MoIrCu4 (space group F-43m) was studied in rSCAN, where its calculated band gap equals 0.00 eV.